Simulation summary

tetragonal AuInSnTe4 (space group I-4) / r²SCAN+rVV10 / mass per unit volume 6.56 g cm⁻³ / atomisation energy per atom 3.07 eV per atom
YAl2 (space group Fd-3m) / r²SCAN / mass per unit volume 3.92 g cm⁻³ / decomposition energy ΔEd (compound minus competing phases) -93 meV atom⁻¹ / atomisation energy per atom 4.35 eV per atom / electronic density of states at the Fermi level N(EF) 0.60 per eV per atom; vs measured: density 3.933 g/cm³ (X-ray density)
KAuF4 (space group I4/mcm) / r²SCAN+rVV10 / mass per unit volume 5.25 g cm⁻³ / decomposition energy ΔEd (compound minus competing phases) -117 meV atom⁻¹ / atomisation energy per atom 3.35 eV per atom; vs measured: density 5.07 g/cm³ (KBrF4 type, powder, X-ray density)
K3CoO4 (space group I-42m) / r²SCAN+U / mass per unit volume 2.77 g cm⁻³ / decomposition energy ΔEd (compound minus competing phases) 102 meV atom⁻¹
MgHgSn2S4 (space group I-42m) / r²SCAN / mass per unit volume 5.67 g cm⁻³ / decomposition energy ΔEd (compound minus competing phases) 256 meV atom⁻¹ / atomisation energy per atom 3.03 eV per atom / electronic density of states at the Fermi level N(EF) 0.04 per eV per atom
tetragonal LiPdH2 (space group I41/amd) / r²SCAN / mass per unit volume 5.85 g cm⁻³ / atomisation energy per atom 2.98 eV per atom / electronic density of states at the Fermi level N(EF) 0.077 per eV per atom
monoclinic Na2Zn3SnAs4 (space group Cm) / r²SCAN / mass per unit volume 4.87 g cm⁻³ / decomposition energy ΔEd (compound minus competing phases) 19 meV atom⁻¹ / atomisation energy per atom 2.54 eV per atom / electronic density of states at the Fermi level N(EF) 0.01 per eV per atom
L21 ScPd2Al / r²SCAN / mass per unit volume 7.41 g cm⁻³ / decomposition energy ΔEd (compound minus competing phases) -34 meV atom⁻¹ / atomisation energy per atom 4.92 eV per atom / electronic density of states at the Fermi level N(EF) 0.46 per eV per atom
orthorhombic CsSn2F5 (space group Fmm2) / r²SCAN+rVV10 / mass per unit volume 4.96 g cm⁻³ / decomposition energy ΔEd (compound minus competing phases) 33 meV atom⁻¹ / atomisation energy per atom 4.13 eV per atom
hexagonal Zr5C3S (space group P63mc) / r²SCAN / mass per unit volume 6.19 g cm⁻³ / decomposition energy ΔEd (compound minus competing phases) 23 meV atom⁻¹ / atomisation energy per atom 7.19 eV per atom / electronic density of states at the Fermi level N(EF) 0.28 per eV per atom
trigonal CaBiSbO6 (space group P312) / r²SCAN / mass per unit volume 6.13 g cm⁻³ / decomposition energy ΔEd (compound minus competing phases) 41 meV atom⁻¹ / atomisation energy per atom 4.43 eV per atom
tetragonal Ca2MgNi3N3 (space group P42/mmc) / GGA-PBEsol / mass per unit volume 4.43 g cm⁻³ / electronic density of states at the Fermi level N(EF) 0.49 per eV per atom
rhombohedral Sr3Mg5Hg6Te2 (space group R-3m) / r²SCAN+rVV10 / mass per unit volume 7.26 g cm⁻³ / decomposition energy ΔEd (compound minus competing phases) 21 meV atom⁻¹ / atomisation energy per atom 2.25 eV per atom / electronic density of states at the Fermi level N(EF) 0.23 per eV per atom
cubic HfCuSn (space group F-43m) / r²SCAN / mass per unit volume 10.24 g cm⁻³ / atomisation energy per atom 4.72 eV per atom / electronic density of states at the Fermi level N(EF) 0.473 per eV per atom
cubic CaAg2Tl (space group Fm-3m) / r²SCAN / mass per unit volume 8.62 g cm⁻³ / atomisation energy per atom 2.68 eV per atom / electronic density of states at the Fermi level N(EF) 0.389 per eV per atom
cubic Li2MgTl (space group F-43m) / r²SCAN / mass per unit volume 5.16 g cm⁻³ / decomposition energy ΔEd (compound minus competing phases) 5 meV atom⁻¹ / atomisation energy per atom 1.99 eV per atom / electronic density of states at the Fermi level N(EF) 0.28 per eV per atom
rhombohedral CsScV2O7 (space group R3m) / r²SCAN / mass per unit volume 3.25 g cm⁻³ / atomisation energy per atom 5.97 eV per atom
cubic RuPtBe2 (space group Fm-3m) / r²SCAN / mass per unit volume 11.96 g cm⁻³ / decomposition energy ΔEd (compound minus competing phases) 64 meV atom⁻¹ / atomisation energy per atom 5.42 eV per atom / electronic density of states at the Fermi level N(EF) 0.65 per eV per atom
HgZnGeS4 (space group I-4) / r²SCAN / mass per unit volume 4.76 g cm⁻³ / decomposition energy ΔEd (compound minus competing phases) 10 meV atom⁻¹ / atomisation energy per atom 3.03 eV per atom
rhombohedral Cu2Be3P (space group R-3m) / GGA-PBEsol / mass per unit volume 5.11 g cm⁻³ / electronic density of states at the Fermi level N(EF) 0.31 per eV per atom
tetragonal Hf2Ti2Cu (space group I4/mmm) / r²SCAN+rVV10 / mass per unit volume 9.50 g cm⁻³ / atomisation energy per atom 5.49 eV per atom / electronic density of states at the Fermi level N(EF) 0.975 per eV per atom
cubic Ti3Rh (space group Pm-3n) / r²SCAN+rVV10 / mass per unit volume 6.56 g cm⁻³ / atomisation energy per atom 5.56 eV per atom / electronic density of states at the Fermi level N(EF) 0.963 per eV per atom
rhombohedral HgTl3Bi (space group R3m) / r²SCAN+rVV10 / mass per unit volume 11.61 g cm⁻³ / decomposition energy ΔEd (compound minus competing phases) 26 meV atom⁻¹ / atomisation energy per atom 2.08 eV per atom / electronic density of states at the Fermi level N(EF) 0.42 per eV per atom
tetragonal V3Fe5H (space group P4/mmm) / r²SCAN / mass per unit volume 7.12 g cm⁻³ / decomposition energy ΔEd (compound minus competing phases) 68 meV atom⁻¹ / atomisation energy per atom 4.49 eV per atom / electronic density of states at the Fermi level N(EF) 0.61 per eV per atom
cubic PdAg3 (space group Pm-3m) / r²SCAN / mass per unit volume 10.76 g cm⁻³ / decomposition energy ΔEd (compound minus competing phases) -1 meV atom⁻¹ / atomisation energy per atom 3.25 eV per atom / electronic density of states at the Fermi level N(EF) 0.29 per eV per atom
cubic Ag3GaBr4 (space group Pm-3m) / r²SCAN+rVV10 / mass per unit volume 5.98 g cm⁻³ / decomposition energy ΔEd (compound minus competing phases) 161 meV atom⁻¹ / atomisation energy per atom 2.72 eV per atom / electronic density of states at the Fermi level N(EF) 0.03 per eV per atom
tetragonal SrThN2 (space group I41/amd) / r²SCAN+rVV10 / mass per unit volume 8.03 g cm⁻³ / atomisation energy per atom 6.03 eV per atom
Ca5Pt3 (space group I4/mcm) / r²SCAN / mass per unit volume 6.73 g cm⁻³ / decomposition energy ΔEd (compound minus competing phases) 33 meV atom⁻¹ / atomisation energy per atom 4.28 eV per atom / electronic density of states at the Fermi level N(EF) 0.30 per eV per atom
hexagonal lithium cadmium borate / r²SCAN+rVV10 / mass per unit volume 4.62 g cm⁻³ / decomposition energy ΔEd (compound minus competing phases) -1 meV atom⁻¹ / atomisation energy per atom 5.14 eV per atom; vs measured: density 4.5 g/cm³ (hexagonal, single crystal)
orthorhombic MgCdGeSe4 (space group Pnma) / r²SCAN / mass per unit volume 4.96 g cm⁻³ / decomposition energy ΔEd (compound minus competing phases) 16 meV atom⁻¹ / atomisation energy per atom 3.16 eV per atom
Li2TiTeO6 (space group Pnn2) / r²SCAN / mass per unit volume 4.53 g cm⁻³ / decomposition energy ΔEd (compound minus competing phases) -15 meV atom⁻¹ / atomisation energy per atom 4.90 eV per atom
tetragonal SrCu2As2 (space group I4/mmm) / GGA-PBEsol / mass per unit volume 6.58 g cm⁻³ / electronic density of states at the Fermi level N(EF) 0.40 per eV per atom